rhodium monosilicide (P63/mmc) | r2SCAN | density: 7.45 g/cc | E_coh: 5.71 eV/atom | density of states at the Fermi energy: 0.341 per eV per atom [experiment: RhSi (B20, P213): density 8.3 g/cm³]